crystal & symmetry & case & functional & remark & result \\
\hline
TiP$_2$Se$_6$ & R3, #146 & - & r2SCAN+rVV10 & - & mean phonon frequency ⟨ω⟩ for Ti atoms 229 cm^-1; mean phonon frequency ⟨ω⟩ for P atoms 375 cm^-1; mean phonon frequency ⟨ω⟩ for Se atoms 137 cm^-1 \\
Sr2MgSnO5 & Cmc21 & - & r²SCAN & without LO-TO splitting & highest Γ-point phonon frequency 635 cm^-1 \\
ZnInAlSe$_4$ & I$\bar{4}$, #82 & CB electrons & r2SCAN with spin–orbit coupling & - & thermopower at 900 K for a doping level of 1e+18 cm⁻³ -444 μV/K; thermopower at 900 K for a doping level of 1e+19 cm⁻³ -254 μV/K; thermopower at 900 K for a doping level of 1e+20 cm⁻³ -121 μV/K \\
BaCoO2 & P3121 & - & r2SCAN+U & without LO-TO splitting & highest Γ-point phonon frequency 627 cm^-1 \\
Ca2PtAlO6 & P21/c & at 300 K & r²SCAN & - & median heat-carrier MFP 52 nm; median phonon group velocity (heat-carrying modes) 3.7 km/s; median lifetime of the phonons responsible for heat conduction 14 ps \\
LaTa$_3$O$_9$ & C2/m, #12 & - & r²SCAN & has imaginary modes; without LO-TO splitting & highest Γ-point phonon frequency 974 cm^-1 \\
SrVF$_6$ & P$\bar{1}$, #2 & - & r2SCAN+U & - & shortest V–F distance 1.81 Å; shortest Sr–F distance 2.64 Å \\
BaCu$_2$S$_2$ & I4/mmm, #139 & - & r2SCAN with spin–orbit coupling & The undoped crystal's own electrons and holes change the coefficient by 10 μV/K or more up to 10¹⁸ per cm³ at 600 K and up to 10¹⁹ at 900 K, and the second set's often at heavier doping and lower temperature too. Those values, of which some even have their sign reversed, hang on the gap, and on giving electrons and holes the same relaxation time. r2SCAN usually makes a gap too narrow. HSE06 gives these bands a gap of 1.45 eV & intrinsic a-axis thermopower at 600 K -476 μV/K; intrinsic a-axis thermopower at 900 K -326 μV/K; Seebeck tensor component S$_{cc}$ at 600 K without doping 262 μV/K; Seebeck tensor component S$_{cc}$ at 900 K without doping 353 μV/K \\
Mg$_2$TeO$_5$ & C2/c, #15 & - & r²SCAN & - & dimensionless Fröhlich coupling strength for electrons 1.89; electron-polaron binding energy E$_b$ 145 meV; electron polaron effective mass 0.67 mₑ; dimensionless Fröhlich hole–phonon coupling constant 6.25; mean longitudinal optical phonon energy 75 meV \\
BaSrMnSe$_3$ & Pnma, #62 & - & r2SCAN+rVV10 and HSE06 & - & static relative permittivity 11.1 \\
ferroelectric cesium dihydrogen phosphate & - & hole carriers & HSE06 with spin–orbit coupling & The holes are so heavy that they may hop rather than move in bands, which the calculation assumes & thermopower at 900 K for a doping level of 1e+18 cm⁻³ 818 μV/K; thermopower at 900 K for a doping level of 1e+19 cm⁻³ 619 μV/K; thermopower at 900 K for a doping level of 1e+20 cm⁻³ 420 μV/K; thermopower at 900 K for a doping level of 1e+21 cm⁻³ 219 μV/K \\
Ba$_2$HfSnO$_6$ & Fm$\bar{3}$m, #225 & CB electrons & r2SCAN with spin–orbit coupling & - & thermopower at 600 K for a doping level of 1e+18 cm⁻³ -551 μV/K; thermopower at 600 K for a doping level of 1e+19 cm⁻³ -359 μV/K; thermopower at 600 K for a doping level of 1e+20 cm⁻³ -196 μV/K; thermopower at 600 K for a doping level of 1e+21 cm⁻³ -71 μV/K \\